Computed values

| crystal | symmetry | method | remark | energy relative to the I-42m order [meV/atom] |
|---|---|---|---|---|
| LaBiAl₂O₆ | P4/nbm | PBEsol+D3(BJ) | doubtful: it includes the strain energy of another functional's geometry | 3.555 |